DFT results

DFT-r2SCAN gives the barium strontium uranium oxide Ba2SrUO6 (Fm-3m) a calculated band gap of 2.52 eV.
DFT-r2SCAN gives YSc2Te (Pnma) a calculated band gap of 0.00 eV.
G0W0 with spin-orbit coupling predicts that Sr8Sb5Cl (I-4) has a calculated band gap of 1.73 eV.
r2SCAN+rVV10 gives the strontium tin selenide Sr3Sn2Se7 (P2_1/c) a calculated band gap of 1.80 eV.
DD-r2SCANH with spin-orbit coupling gives AgC4N3 (Ima2) a calculated band gap of 5.96 eV.
DFT-HSE06 predicts that the magnesium zinc titanium oxide Mg18Zn8TiO27 (R-3m) has a calculated band gap of 0.56 eV.
r2SCAN+rVV10 predicts that the strontium tin selenide SrSn3Se4 (Cmmm) has a calculated band gap of 0.00 eV.
DFT-HSE06 predicts that AgAsF6 (R-3) has a calculated band gap of 4.43 eV.
DFT-HSE06 gives V4AlC3 MAX phase (P6_3/mmc) a calculated band gap of 0.00 eV.
DD-r2SCANH with spin-orbit coupling predicts that In5As3S3 (Pmm2) has a calculated band gap of 1.19 eV.
DD-r2SCANH with spin-orbit coupling gives K2GeSe4 (P2_1/c) a calculated band gap of 3.34 eV.
DFT-HSE06 gives Bi2InNbO7 (Imma) a calculated band gap of 3.12 eV. When Bi2InNbO7 (Fd-3m) is measured, the band gap is 2.7 eV.
r2SCANh gives the yttrium bismuth vanadium oxide Y7BiV8O32 (I-4) a calculated band gap of 3.69 eV.
DD-r2SCANH with spin-orbit coupling predicts that the lithium zinc oxide Li10Zn4O9 (P4_2/nmc) has a calculated band gap of 5.71 eV.
DD-RSH-CAM with spin-orbit coupling gives Ba4Hf3O10 (I4/mmm) a calculated band gap of 6.43 eV.
DFT-HSE06 gives CuAuGa2Te2Se2 (C2) a calculated band gap of 0.74 eV.